Simulation summary

Crystal, Space group, System, Theory, Remark, Result
γ-Ba4Ta2O9, P63/m, "Si(O) (5-fold site), 1/18 substitution", r²SCAN, -, computed widest gap near the Fermi level 2.030 eV; computed gap between filled and empty levels 0.976 eV
Se3 Sn3 Te1(1 0 0) surface, P21/m, thickness t = 8.8 Å, r²SCAN, -, surface energy 0.11 J/m2
Pt4Cu3Al, C2/m, "Au substituting for Pt, 1 in 16", PBEsol, -, substitution energy 0.37 eV
C1 Ge3 Si9 Sn1, Cm, -, LDA, doubtful: it includes the strain energy of another functional's geometry, formation energy 0.16 eV/atom